DFT results

gaseous SiBr4, name: silicon tetrabromide by ωB97X-D3(BJ) -> Si-Br distance (center to ligand) 2.181 Å, smallest Br-Si-Br angle 109 degrees, largest Br-Si-Br angle 110 degrees
amorphous InZnO_x (In/Zn = 1/3), Zn atom (bonded to 4 O; 2.63 Å from the defect) at an O vacancy (charge 0; the missing O was bonded to 2 In and 2 Zn; nearest metals In at 1.7 Å, Zn at 2.3 Å, In at 2.5 Å, Zn at 2.6 Å and Zn at 3.1 Å) by HSE06 on r2SCAN geometries (remark: such values missed their lab check; a learned potential made the glass; it may ionize in a larger cell; includes a lasting rearrangement of the glass) -> quadrupole coupling C_Q of ⁶⁷Zn -27.3 MHz
Si(CH3)(OSiH3)3(aq) + H3PO4(aq) → Si(CH3)(OSiH3)2(OP(O)(OH)2)(aq) + SiH3(OH)(aq), 1 M undissociated species in pure water, implicit solvent only by ωB97M-V/C-PCM//B3LYP-D4 (remark: checked against only a few measurements) -> Gibbs energy of reaction at 25 °C 10.6 kJ/mol
gaseous YCp2Cl by PBE0-D3(BJ) -> dipole moment 3.42 D, HOMO energy -6.71 eV, computed HOMO-LUMO gap 5.08 eV, zero-point energy 443.0 kJ/mol, standard entropy at 298 K 465 J/(mol K), harmonic wavenumber of the strongest infrared band 801 cm-1
wurtzite AlN in which Mg replaces 12.5% of the cations and 4.17% of the N sites are left vacant for charge compensation, σ = 0, monodomain, single SQS configuration, Al42Mg6N46 by LDA (remark: the same calculation in r2SCAN+rVV10 missed its lab check) -> piezoelectric constant d33 9.1 pm/V, piezoelectric constant d31 -3.5 pm/V, piezoelectric constant d15 -4.1 pm/V, piezoelectric constant d33,f of a clamped film (along c) 6.42 pm/V
Al0.67Sc0.33N in the flat-layer P6_3/mmc-type hexagonal structure (planarity imposed), cation sites 12.5% occupied by Si and 4.17% vacant for charge neutrality, unstressed, disorder represented by a single Al24Sc16Si6N48 quasirandom cell by LDA (remark: not checked against measurements) -> lattice constant a 3.390 Å, lattice constant c 4.222 Å
ordered Sc0.125Al0.875N (Cm), Ta_{i}, alloy with an ordered atomic arrangement by r²SCAN (remark: the spin is unsure; a lower state may be missing) -> unpaired electrons (charge +5) 0.0, unpaired electrons (charge +4) 1, unpaired electrons (charge +3) 2, unpaired electrons (charge 0) 1, unpaired electrons (charge -2) 1, local moment on the Ta atom (charge +4, in its PAW sphere) 0.55 μB
tetragonal (P42/nmc) HfO2 with Zr on 75% of the cation sites, with the dopants filling adjacent cation planes in turn, normal to the polar phase's c axis, stress-free, Zr24Hf8O64 cell by LDA (remark: the same calculation in r2SCAN+rVV10 missed its lab check) -> mean static permittivity (at fixed strain) 43.1, lowest principal static permittivity (at fixed strain) 19.8, middle principal static permittivity (at fixed strain) 53.9, highest principal static permittivity (at fixed strain) 55.8